{"formula": "zinc silicate-III", "sg": "No. 62", "xc": "r2SCAN meta-GGA", "a-axis hole mass m_h,a [m₀]": 1.2, "hole effective mass along the b axis [m₀]": 2.3, "effective hole mass along the crystallographic c axis [m₀]": 5.3}
{"formula": "monoclinic Li4FePo3O12", "sg": "No. 3", "xc": "r2SCAN meta-GGA", "formation enthalpy [eV/atom]": -1.29}
{"formula": "rhombohedral MnWF6", "sg": "No. 148", "xc": "r2SCAN+U", "pressure coefficient of the band gap dE_g/dP [meV/GPa]": 21.1, "calculated V(dE_g/dV) [eV]": -0.31, "calculated direct-gap volume deformation potential a_V [eV]": 0.09, "logarithmic volume derivative of the magnetic moment": 0.01, "B [GPa]": 14.6}
{"formula": "tetragonal Rb4VTe4", "sg": "No. 137", "xc": "r2SCAN+rVV10", "electron effective mass for density of states calculations [m₀]": 3.3, "effective DOS N_c (T = 300 K) [per cm³]": 1.5e+20, "energy difference from the first conduction band to the next with the same spin [eV]": 0.00, "spin splitting between the conduction band edges [eV]": 1.00, "m_h* [m₀]": 9.2, "valence-band density-of-states effective mass [m₀]": 8.5}
{"formula": "tetragonal CaScRh", "sg": "No. 129", "xc": "r2SCAN meta-GGA", "mean atoms-in-molecules (AIM) charge on Ca [e]": 1.28, "mean atoms-in-molecules (AIM) charge on Sc [e]": 1.36, "mean atoms-in-molecules (AIM) charge on Rh [e]": -2.64}
{"formula": "tetragonal BaPd2InGa", "sg": "No. 129", "xc": "r2SCAN meta-GGA", "bandwidth of hyperbolic dispersion [eV]": 0.00, "mean imaginary part of the interband dielectric function from 800 to 2500 nm": 35}
{"formula": "monoclinic AgAl5Po8", "sg": "No. 5", "xc": "r2SCAN+rVV10", "density of states at the Fermi level with spin-orbit coupling [per eV per atom]": 0.005}
{"formula": "orthorhombic CaCu6Al5", "sg": "No. 70", "xc": "r2SCAN meta-GGA", "mean atoms-in-molecules (AIM) charge on Ca [e]": 1.34, "mean atoms-in-molecules (AIM) charge on Cu [e]": -1.23, "mean atoms-in-molecules (AIM) charge on Al [e]": 1.20}
{"formula": "CeBC", "sg": "P212121", "xc": "r2SCAN meta-GGA", "mean atoms-in-molecules (AIM) charge on Ce [e]": 1.56, "mean atoms-in-molecules (AIM) charge on B [e]": 0.79, "mean atoms-in-molecules (AIM) charge on C [e]": -2.35}
{"formula": "rhombohedral Li2MnNpO6", "sg": "No. 146", "xc": "r2SCAN shifted to the HSE06 gap", "n_∞": 2.42, "high-frequency dielectric constant ε_∞": 5.88, "n at 589 nm": 2.57, "optical birefringence (λ → ∞)": 0.041, "Δn at 589 nm": 0.045, "Abbe number": 13}
{"formula": "YSc3Pt4", "sg": "P4/mmm", "xc": "r2SCAN meta-GGA", "4d orbital population per Y atom (occupied states)": 2.2, "centre of gravity of the occupied Y 4d states with respect to the Fermi energy [eV]": -3.33, "3d orbital population per Sc atom (occupied states)": 1.8, "centre of gravity of the occupied Sc 3d states with respect to the Fermi energy [eV]": -2.99, "5d orbital population per Pt atom (occupied states)": 9.0, "centre of gravity of the occupied Pt 5d states with respect to the Fermi energy [eV]": -3.73}
{"formula": "monoclinic Sc6SnSb5", "sg": "No. 12", "xc": "r2SCAN+rVV10", "NN Sc–Sb separation [Å]": 2.93, "NN Sc–Sn separation [Å]": 2.93}
{"formula": "CaCu3Ni4O12", "sg": "Im-3", "xc": "r2SCAN+U", "Ca-site V_zz [×10²¹ V/m²]": 0.00, "Cu-site V_zz [×10²¹ V/m²]": -12.4, "η of the EFG at Cu": 0.15, "magnitude of C_Q(Cu) [MHz]": 66.2, "highest Cu NQR frequency [MHz]": 33.2, "Ni-site V_zz [×10²¹ V/m²]": -1.68}
{"formula": "tetragonal La2YPt4Ga3", "sg": "No. 115", "xc": "r2SCAN meta-GGA", "5d orbital population per Pt atom (occupied states)": 8.9, "centre of gravity of the occupied Pt 5d states with respect to the Fermi energy [eV]": -3.59, "4s orbital population per Ga atom (occupied states)": 1.2, "centre of gravity of the occupied Ga 4s states with respect to the Fermi energy [eV]": -6.85, "4p orbital population per Ga atom (occupied states)": 2.2, "centre of gravity of the occupied Ga 4p states with respect to the Fermi energy [eV]": -3.01}
{"formula": "Na2Sm2Ti3O10", "sg": "I4/mmm", "xc": "r2SCAN meta-GGA", "remark": "4f levels left out", "hull distance [meV/atom]": 46, "mass density [g cm⁻³]": 5.26}
{"formula": "monoclinic Pd2N2F3", "sg": "No. 12", "xc": "r2SCAN+rVV10", "hole band mass in a direction inclined at 2° to [100] [m₀]": 0.64, "hole effective mass along the b axis [m₀]": 14, "effective mass of holes at 2° to the ab-plane normal [m₀]": 36}